Simulation summary

We ran r2SCAN on Cu$_{2}$GeV [I4/mmm] (+2% uniaxial strain along [110], other dimensions held) and found that its avg. NN distance r$_{NN}$ is 2.535 Å, its minimum first-shell distance around Ge is 2.535 Å and its first-shell Ge bond distance (max.) is 2.707 Å.
We ran r2SCAN on N$_{8}$Sn$_{5}$Zr [R$\bar{3}$m] and found that its density ρ is 7.083 g/cm3, its avg. NN distance r$_{NN}$ is 2.120 Å, its lattice parameter a is 6.438 Å, its cell parameter along the c axis is 15.61 Å and its average nearest-neighbor distance at the 6-coordinate Zr site is 2.201 Å.
When PbBi2Ta2O9 [I4/mmm] is calculated with HSE06, the calculated VBM–CBM gap is 3.0 eV.
When Ca$_{2}$SnTe$_{3}$ [P$\bar{3}$m1] is calculated with PBEsol, the compression modulus is 42 GPa.
When InS [I4/mmm] (at 0.5 GPa) is calculated with r2SCAN, the calculated VBM–CBM gap is 0.3 eV. Experiment gives InS (orthorhombic, Pnnm) at ambient pressure a band gap of 1.9 eV.
We ran HSE06 on Co$_{4}$Fe$_{5}$Si$_{3}$ [Imm2] and found that its electronic DOS in a window of about ±0.4 eV centered on the Fermi energy is 0.163 states/eV per atom, its electron spin polarization in an energy window around E$_{F}$ is 43.42 % and its maximum atom-resolved spin moment is 3.241 μ_B.
We ran PBEsol on AuSb$_{2}$U [P4/nmm] (+3% biaxial strain in the (001) plane) and found that its electronic DOS in a window of about ±0.4 eV centered on the Fermi energy is 1.734 states/eV per atom, its E(ε) − E(0) is 18.17 meV atom⁻¹ and its half-trace of the in-plane stress tensor (compression negative) is 3.866 GPa.
When Bi$_{2}$U [P4/nmm] is calculated with PBEsol+SOC (remark: not the ground state), the magnetization M is 0.5 Bohr magnetons per atom.
When GeMgO$_{3}$ [P2$_{1}$/m] (+3% uniaxial strain along [010]) is calculated with HSE06+D3, the lattice parameter a is 5.508 Å, the lattice parameter b is 3.064 Å, the cell parameter along the c axis is 7.430 Å, the density ρ is 3.888 g/cm3, the avg. NN distance r$_{NN}$ is 1.793 Å and the minimum first-shell distance around Ge is 1.719 Å. In experiments on unstrained GeMgO3 (ilmenite, R-3), the density is 4.97 g/cm³.
We ran evGW0@r2SCAN on O$_{9}$Si$_{4}$Sn [C2] and found that its calculated minimum vertical band gap is 5.661 eV.
We ran r2SCAN on HfZr3Ti3Sn [P3m1] and found that its formation enthalpy is -0.1 eV per atom.
We ran r2SCAN on CdCu$_{2}$GeSe$_{2}$Te$_{2}$ [Fmm2] (-0.8% uniaxial strain along [100]) and found that its first-shell Te bond distance (max.) is 2.809 Å and its average lateral strain is 0.264 %.
We ran PBEsol on LaNiNb2O7Cl [P4/mmm] and found that its calculated VBM–CBM gap is 0.0 eV.
When ZrAu3 [Pmmn] is calculated with PBEsol, the electronic DOS in a window of about ±0.2 eV centered on the Fermi energy is 0.491 states/eV per atom.
When Al$_{6}$MgSc [P4/mmm] is calculated with HSE06, the electronic DOS in a window of about ±0.2 eV centered on the Fermi energy is 0.291 states/eV per atom.
We ran PBEsol on C$_{3}$Mo$_{2}$Zr$_{2}$ [R$\bar{3}$m] and found that its electronic DOS in a window of about ±0.2 eV centered on the Fermi energy is 0.422 states/eV per atom.
When Co2PtAl3 [Cmmm] is calculated with r2SCAN+rVV10, the volume is 12 Å3/atom.
We ran r2SCAN50 on Cd$_{6}$S$_{4}$SeTe [Cm] and found that its calculated VBM–CBM gap is 3.5 eV.
We ran PET-OMat-S+D3(BJ) (machine-learned potential) on CI$_{2}$Sc$_{2}$ [P$\bar{3}$m1] (-1.5% biaxial strain in the (0001) plane) and found that its E(ε) − E(0) is 5.781 meV atom⁻¹ and its half-trace of the in-plane stress tensor (compression negative) is -2.803 GPa.
We ran HSE06 on CdHgZn2Te4 [Aem2] (Cm order with 62% unlike pairs) and found that its total energy with respect to the Pm configuration with 46% unlike-atom pairs is -1.921 meV atom⁻¹.
We ran PBEsol on Be$_{3}$CdS$_{3}$Se [Amm2] and found that its volume is 17 Å3/atom.
We ran r2SCAN on Cu$_{7}$Pt$_{2}$ [P$\bar{3}$1m] and found that its volume is 13 Å3/atom.
When ordered In$_{0.5}$Ga$_{0.5}$As [Fd$\bar{3}$m] is calculated with PBEsol, the electronic DOS in a window of about ±0.4 eV centered on the Fermi energy is 0.540 states/eV per atom and the total energy with respect to the P4/mmm-ordered phase is -31.56 meV atom⁻¹.
When AlGa$_{2}$N$_{3}$ [Cm] (Cm order with 44% unlike pairs) is calculated with LDA, the formation enthalpy is -1.1 eV per atom.